Calculated properties

Within DFT (PBE), RbGd₂CuSe₄ (rubidium gadolinium copper selenide) (Cmcm) is found to have a calculated smallest direct band-gap energy E_g,dir of 0.88 eV.